Computed values

PBEsol predicts that monoclinic WYMgBaO<sub>6</sub> (Cm, #8) has a mean density of states in a window of roughly ±0.2 eV centred on E<sub>F</sub> of 0.540 states/eV per atom, a Hill-averaged shear modulus G<sub>H</sub> of 64.31 GPa, a Young's modulus (Voigt–Reuss–Hill average) of 168.2 GPa, a polycrystalline Poisson's ratio ν (Hill average) of 0.308, a speed of sound (longitudinal, polycrystalline) of 5.870 km/s and an isotropic aggregate V<sub>S</sub> of 3.094 km/s.

HSE06 predicts that tetragonal PbTi<sub>2</sub>Zr<sub>2</sub>P (I4mm, #107) has a mean density of states in a window of roughly ±0.2 eV centred on E<sub>F</sub> of 0.550 states/eV per atom.